{"formula": "orthorhombic ScPd6Ge", "sg": "Amm2", "xc": "DFT-r2SCAN", "colour CIELAB (L*)": 80, "colour CIELAB (a*)": -1, "colour CIELAB (b*)": 4, "colour CIELAB (C*)": 4}
{"formula": "orthorhombic ErPtZn", "sg": "Pnma", "xc": "DFT-r2SCAN", "colour CIELAB (L*)": 77, "colour CIELAB (a*)": 2, "colour CIELAB (b*)": 3, "colour CIELAB (C*)": 4}
{"formula": "CuSnSb2", "sg": "I-42d", "xc": "r2SCAN+rVV10", "colour CIELAB (L*)": 65, "colour CIELAB (a*)": -1, "colour CIELAB (b*)": -6, "colour CIELAB (C*)": 6}
{"formula": "tetragonal MoFe2Rh5", "sg": "I4/mmm", "xc": "DFT-r2SCAN", "colour CIELAB (L*)": 88, "colour CIELAB (a*)": 0.00, "colour CIELAB (b*)": 1, "colour CIELAB (C*)": 1}